asymmetric 61.9° grain boundary (1 -5 5)/(-7 -1 1) (Σ17) in A15 Mo3Si by r2SCAN → excess volume per unit interface area 0.21 Å, smallest distance between two Si atoms 2.64 Å, minimum Si-Mo distance 2.36 Å, smallest distance between two Mo atoms 2.42 Å